{"formula": "the transition state of the gas-phase oxygen transfer Ru(cymene) + N2O → RuO(cymene) + N2", "case": "singlet path; cymene: p-cymene", "xc": "ωB97X-D3(BJ)", "d(N–O) of the breaking bond [angstrom]": 1.24, "Mayer bond order for the N-O bond being cleaved": 1.53, "bond-forming Ru···O distance [angstrom]": 3.23, "Mayer bond order of the incipient Ru···O bond": 0.15}
{"formula": "transition state of the gas-phase oxygen transfer Rh(MeCp) + N2O → RhO(MeCp) + N2", "case": "triplet path", "xc": "ωB97X-D3(BJ)", "d(N–O) of the breaking bond [angstrom]": 1.55, "Mayer bond order for the N-O bond being cleaved": 0.74, "bond-forming Rh···O distance [angstrom]": 1.98, "Mayer bond order of the incipient Rh···O bond": 0.61}